| Formula | Case | Theory | Remark | Smallest-magnitude principal value of the ⁷³Ge hyperfine tensor [MHz] | Germanium-73 hyperfine tensor eigenvalue with the middle absolute value [MHz] | Germanium-73 hyperfine interaction along the principal axis of strongest coupling [MHz] |
|---|---|---|---|---|---|---|
| alpha-quartz GeO<sub>2</sub> | substitutional magnesium on the germanium site, charge -1, spin 1/2, about C2 symmetry, nucleus: Ge with 4 O at 1.74 to 1.76 Å, 1.74 Å from the atom with the most spin, mean of 2 alike | DFT-HSE06 | the isotropic part lacks core polarization | 14.8 | 15.3 | 15.6 |